1. NaMnO2 [P-1], at 4.5 GPa: AM05 (remark: doubtful) hole mass (harmonic mean over directions) 2.958 m_e